First-principles data

r2SCAN+SOC gives NbWMo3 (Cmcm) (remark: doubtful: it includes the strain energy of another functional's geometry) a mixing enthalpy with respect to I4/mmm W2Mo3 and I4/mmm Nb2Mo3 of -16.44 meV/atom.
r2SCAN meta-GGA gives NbW3Mo6 (No. 38) (remark: doubtful) a mixing enthalpy with respect to I4/mmm W2Mo3 and I4/mmm Nb2Mo3 of -9.548 meV/atom.